Calculations on BaZn₂GaSi (I4mm, no. 107) with r2SCAN yield a mean density of states in a window of roughly ±0.2 eV centred on EF of 0.319 states/eV per atom.

With PBEsol, we obtain for ordered BaZnGe₀.₅Sn₀.₅ (P-6m2, no. 187) a mean density of states in a window of roughly ±0.2 eV centred on EF of 0.302 states/eV per atom, a Hill-averaged shear modulus GH of 27.74 GPa, a Young's modulus (Voigt–Reuss–Hill average) of 68.44 GPa, an elastic tensor component C11 of 89.73 GPa, an elastic tensor component C12 of 27.35 GPa and an elastic tensor component C13 of 24.70 GPa.

Calculations on La3FeBi (R3m) (+1% biaxial strain in the (0001) plane) with r2SCAN yield a mean density of states in a window of roughly ±0.2 eV centred on EF of 0.807 states/eV per atom, a strain energy of 1.961 meV atom⁻¹ and a direction-averaged in-plane stress σip (positive for tension) of 1.074 GPa.

Calculations on Hf₃CO₂ (Immm, no. 71) (+2% biaxial strain in the (001) plane) with SCAN yield a mean density of states in a window of roughly ±0.2 eV centred on EF of 0.318 states/eV per atom.

Calculations on MgCu₃B (Pm-3m, no. 221) with BLYP yield a mean density of states in a window of roughly ±0.2 eV centred on EF of 0.309 states/eV per atom.

Calculations on ordered Ba₀.₅Sr₀.₅TaNSe₂ (I4mm, no. 107) with LDA yield a mean density of states in a window of roughly ±0.2 eV centred on EF of 0.164 states/eV per atom.

With r2SCAN, we obtain for Zn₂ScPd₂ (C2/m, no. 12) a mean density of states in a window of roughly ±0.2 eV centred on EF of 0.384 states/eV per atom.

Calculations on NbMo₅PtCu (Pmm2, no. 25) with r2SCAN yield a mean density of states in a window of roughly ±0.2 eV centred on EF of 1.017 states/eV per atom.

Calculations on Hf₄CN₂ (I4/mmm, no. 139) with r2SCAN+SOC yield a mean density of states in a window of roughly ±0.2 eV centred on EF of 0.446 states/eV per atom.

Calculations on CaZn₂GeSi (I-4m2, no. 119) with LDA yield a mean density of states in a window of roughly ±0.2 eV centred on EF of 0.169 states/eV per atom.

With OFR2, we obtain for La₂AuO₂ (I4/mmm, no. 139) (on the lattice of Y2AuO2) a mean density of states in a window of roughly ±0.2 eV centred on EF of 0.329 states/eV per atom.

With HISS, we obtain for TaNb₂Pd₃ (P4/mmm, no. 123) a mean density of states in a window of roughly ±0.2 eV centred on EF of 0.624 states/eV per atom.

With r2SCAN, we obtain for YAg₃Ge (P4mm, no. 99) a mean density of states in a window of roughly ±0.2 eV centred on EF of 0.481 states/eV per atom, a direction-averaged ωp of 4.224 eV, an in-plane Drude plasma frequency of 4.000 eV, a Drude plasma frequency for light polarized along c of 4.640 eV, a direction-averaged ρλ of 15.69 10⁻¹⁶ Ω m² and a basal-plane ρλ of 16.34 10⁻¹⁶ Ω m².

Calculations on ordered Mg₀.₅Zn₀.₅Sr (Fm-3m, no. 225) with HSE06 yield a mean density of states in a window of roughly ±0.2 eV centred on EF of 0.684 states/eV per atom, a ⟨vF⟩ of 6.007 10⁵ m/s, a Hill-averaged shear modulus GH of 13.65 GPa, a Young's modulus (Voigt–Reuss–Hill average) of 33.57 GPa, an elastic tensor component C11 of 33.34 GPa and an elastic tensor component C12 of 14.41 GPa.

With r2SCAN+D3(BJ), we obtain for Ga3PSb2 (P3m1) (at 0.5 GPa) a mean density of states in a window of roughly ±0.2 eV centred on EF of 0.030 states/eV per atom.

With PBEsol, we obtain for SrAuZn (Imma, no. 74) a mean density of states in a window of roughly ±0.2 eV centred on EF of 0.603 states/eV per atom, a direction-averaged ωp of 5.439 eV and a direction-averaged ρλ of 11.23 10⁻¹⁶ Ω m².

With HISS, we obtain for OsTlOCl4 (C2/m) a mean density of states in a window of roughly ±0.2 eV centred on EF of 0.272 states/eV per atom.

Calculations on Hf2CoCuGe2 (P3m1) with PBEsol yield a mean density of states in a window of roughly ±0.2 eV centred on EF of 0.250 states/eV per atom, a Hill-averaged shear modulus GH of 90.63 GPa, a Young's modulus (Voigt–Reuss–Hill average) of 228.4 GPa, an elastic tensor component C11 of 289.2 GPa, an elastic tensor component C12 of 123.9 GPa and an elastic tensor component C13 of 95.12 GPa.

Calculations on BaCuSn₃ (I4mm, no. 107) (-1% biaxial strain in the (100) plane) with optB88-vdW yield a mean density of states in a window of roughly ±0.2 eV centred on EF of 0.308 states/eV per atom, a strain energy of 0.831 meV atom⁻¹ and a direction-averaged in-plane stress σip (positive for tension) of -0.511 GPa.

Calculations on ZnZr₂Ti (P4/mmm, no. 123) with PBEsol (remark: doubtful: it relaxed to a cell whose proportions differ from the given one's by over 8%) yield a mean density of states in a window of roughly ±0.2 eV centred on EF of 1.038 states/eV per atom, a ⟨vF⟩ of 2.742 10⁵ m/s, a Hill-averaged shear modulus GH of 36.69 GPa, a Young's modulus (Voigt–Reuss–Hill average) of 98.84 GPa, an elastic tensor component C11 of 149.9 GPa and an elastic tensor component C12 of 68.58 GPa.

Calculations on Sc₄SiSe₃ (I4/mmm, no. 139) with r2SCAN yield a mean density of states in a window of roughly ±0.2 eV centred on EF of 0.408 states/eV per atom.

With SCAN, we obtain for ZrTaHf₂ (Fm-3m, no. 225) a mean density of states in a window of roughly ±0.2 eV centred on EF of 1.689 states/eV per atom and a ⟨vF⟩ of 3.821 10⁵ m/s.

With LDA, we obtain for VTaRh6 (P4/mmm) a mean density of states in a window of roughly ±0.2 eV centred on EF of 0.515 states/eV per atom.

With vdW-DF2, we obtain for Zr₂Ni₂Si (Immm, no. 71) a mean density of states in a window of roughly ±0.2 eV centred on EF of 0.893 states/eV per atom.